DFT results

Formula & Symmetry & Case & Functional & Remark & Result \\
\hline
BaSrPt & P3m1 & (11-20) surface, 11.0 Å film & r²SCAN & - & electronic density of states near the Fermi level (within about 0.2 eV) 0.430 states/eV per atom \\
tetragonal Ca$_{3}$Mg$_{2}$Al & P4/mmm, #123 & (110)-oriented surface, 8.1 Å thick film & r²SCAN & - & electronic density of states near the Fermi level (within about 0.2 eV) 0.807 states/eV per atom \\
monoclinic Cr$_{3}$CoTe$_{8}$ & C2/m, #12 & free-standing 2D crystal, 1 monolayer & HSE12s & - & electronic density of states near the Fermi level (within about 0.2 eV) 0.398 states/eV per atom; spin polarization ratio near the Fermi energy 9.82 %; highest spin moment of any atom 3.354 μ_B \\
tetragonal TiNi$_{4}$Al$_{5}$ & P4/mmm, #123 & (110)-oriented surface, 8.1 Å thick film & r²SCAN & - & electronic density of states near the Fermi level (within about 0.2 eV) 0.546 states/eV per atom \\
ScHfN2 & P4/mmm & (110) surface, 6.7 Å film & LDA & - & electronic density of states near the Fermi level (within about 0.2 eV) 0.212 states/eV per atom \\
YPdZn & P-62m & (10-10) surface, 6.2 Å film & HSE & doubtful & electronic density of states near the Fermi level (within about 0.2 eV) 0.527 states/eV per atom \\
CrRh2 & P63/mmc & - & HSE & - & electronic density of states near the Fermi level (within about 0.2 eV) 0.566 states/eV per atom \\
rhombohedral Cr$_{3}$N$_{2}$ & R$\bar{3}$c, #167 & - & GGA-PBEsol & - & electronic density of states near the Fermi level (within about 0.2 eV) 0.950 states/eV per atom \\